r2SCAN+rVV10 run on Cu2MgSn3S8 in R-3m finished: density ρ = 4.52 g/cm^3, E_hull (compound itself excluded from the hull) = -24 meV/atom, cohesive energy (E_coh) = 3.90 eV per atom; vs observed: Cu2MgSn3S8 (cubic, Fd-3m): density 4.49 g/cm³ (powder, calculated from lattice parameters, X-ray)
r2SCAN run on NbCoAl in P4_122 finished: density ρ = 6.99 g/cm^3, E_hull (compound itself excluded from the hull) = 73 meV/atom, cohesive energy (E_coh) = 5.30 eV per atom, Fermi-level density of states = 0.65 per eV per atom
PBEsol run on Sc2InN in P6_3/mmc finished: density ρ = 5.43 g/cm^3, E_hull (compound itself excluded from the hull) = 29 meV/atom, Fermi-level density of states = 0.57 per eV per atom
r2SCAN run on ThNiGe in P63/mmc finished: density ρ = 10.04 g/cm^3, E_hull (compound itself excluded from the hull) = -57 meV/atom, cohesive energy (E_coh) = 5.63 eV per atom, Fermi-level density of states = 0.41 per eV per atom
r2SCAN run on La2Cu2Pb in Cmmm finished: density ρ = 8.18 g/cm^3, E_hull (compound itself excluded from the hull) = 62 meV/atom, cohesive energy (E_coh) = 4.12 eV per atom, Fermi-level density of states = 0.73 per eV per atom
r2SCAN+rVV10 run on NaBiS2 in C2/c finished: density ρ = 5.24 g/cm^3, E_hull (compound itself excluded from the hull) = 19 meV/atom, cohesive energy (E_coh) = 3.33 eV per atom
r2SCAN run on LaTa2Ru3 in I4/mmm finished: density ρ = 12.35 g/cm^3, cohesive energy (E_coh) = 6.84 eV per atom, Fermi-level density of states = 0.551 per eV per atom
r2SCAN+rVV10 run on CsSc15In12Hf3Se36 in P2/m, nonmagnetic calculation finished: density ρ = 4.98 g/cm^3, cohesive energy (E_coh) = 4.62 eV per atom
r2SCAN+U run on CeNdAl2O6 in R32 finished: density ρ = 6.75 g/cm^3, E_hull (compound itself excluded from the hull) = 2 meV/atom
r2SCAN+D4 run on La2O2(CO3) in C2/c finished: density ρ = 5.37 g/cm^3, E_hull (compound itself excluded from the hull) = -90 meV/atom
r2SCAN run on Cs6PtGa4S10 in P-1 finished: density ρ = 3.95 g/cm^3, E_hull (compound itself excluded from the hull) = 8 meV/atom, cohesive energy (E_coh) = 3.62 eV per atom
r2SCAN+rVV10 run on ordered Cd1.5Zn3.5Cl8 in P-1 finished: density ρ = 3.60 g/cm^3, E_hull (compound itself excluded from the hull) = 33 meV/atom, cohesive energy (E_coh) = 2.70 eV per atom
r2SCAN+U run on FeInGaO4 in P2/m finished: density ρ = 6.08 g/cm^3, E_hull (compound itself excluded from the hull) = 5 meV/atom
r2SCAN+rVV10 run on CsRbSn2I6 in P2_1/m finished: density ρ = 4.56 g/cm^3, E_hull (compound itself excluded from the hull) = 18 meV/atom, cohesive energy (E_coh) = 2.76 eV per atom
r2SCAN run on K3Nb6O16 in C2/m finished: density ρ = 4.13 g/cm^3, E_hull (compound itself excluded from the hull) = 22 meV/atom, cohesive energy (E_coh) = 6.26 eV per atom, Fermi-level density of states = 0.11 per eV per atom
r2SCAN+rVV10 run on Ca3Sn2As2Se2 in P-3m1 finished: density ρ = 4.75 g/cm^3, E_hull (compound itself excluded from the hull) = 1 meV/atom, cohesive energy (E_coh) = 4.18 eV per atom